First-principles data

Li diffusion by exchange with a vacancy in gold dialuminide (AuAl2) (No. 225) (on the Al sublattice, in a pair with one Al vacancy) was studied in r2SCAN, where its Bader charge of Li in the lowest-energy configuration equals 0.86 e, its magnetic moment of Li in the lowest-energy state equals 0 μ_B, its ΔV_rel (ground state) equals -2.2 Å³, its closest Li-Au contact in the lowest-energy structure equals 2.64 angstrom and its closest Li-Al contact in the lowest-energy structure equals 2.98 angstrom.
Li interstitial migration in niobium nitride (Nb4N3) (No. 139) was studied in r2SCAN, where its net Bader charge of the Li atom in the transition state equals 0.80 e, its transition-state lithium magnetic moment equals 0 μ_B, its relaxation volume ΔV_rel at the transition state equals 9.8 Å³, its nearest lithium-nitrogen distance at the transition state equals 1.71 angstrom and its nearest lithium-niobium distance at the transition state equals 2.05 angstrom.